First-principles data

| Formula | Space group | System | Theory | Remark | Hole effective mass (harmonic mean over directions) [m₀] |
|---|---|---|---|---|---|
| GeSb2Se2Te2 | R3m | sheet, 1 layer | WC | - | 1.645 |
| rhombohedral Ge1 Mg2 O6 Si1 | No. 146 | - | PBE+D3(BJ) | - | 2.259 |
| rhombohedral boron nitride | - | two-dimensional crystal, number of layers: 3 | PBEsol | - | 1.107 |
| triclinic As3 Ga4 In2 P2 Sb1 | No. 1 | - | PBEsol | doubtful: the gap is so narrow that the bands may be inverted | 0.057 |
| MgCdZn2O4 | P2/m | - | PBEsol | doubtful | 0.704 |
| rhombohedral Al1 Ga4 O12 Sc3 | No. 146 | - | PBEsol | doubtful | 2.124 |
| rhombohedral cadmium(II) chloride | No. 166 | two-dimensional crystal, 1 monolayer | r2SCAN+D4 | doubtful | 1.121 |
| monoclinic As1 Ga8 P6 Sb1 | No. 8 | - | AM05 | - | 0.187 |
| orthorhombic Ge1 O8 Si1 Sn2 | No. 71 | - | revPBE | - | 1.411 |
| monoclinic Al1 Ga1 In2 O6 | No. 8 | - | PBE | doubtful | 3.572 |
| orthorhombic Au1 Cu1 Hg1 I4 | No. 16 | - | PBEsol | doubtful: the gap is so narrow that the bands may be inverted | 0.321 |
| tetragonal Ge2 N4 Sn1 | No. 122 | - | RPBE | doubtful | 2.129 |